crystal; space group; case; functional; result
Mo3S4Se2; Cm, #8; (001) in-plane biaxial strain of -1.5%; OFR2; hole mass (harmonic mean over directions) 0.880 m_e
LuAsO4; P2_1/c, #14; -; hybrid DFT (HSE06); mean distance from the As site to its 6 nearest neighbours 1.841 Å